DFT results

Task: estimate the DFT (PBE) result for NaScHf₂O₆ (sodium scandium hafnium oxide) (I4̄2m) (lattice parameters set to NaScTi₂O₆ values).
Answer: calculated smallest direct gap 3.453 eV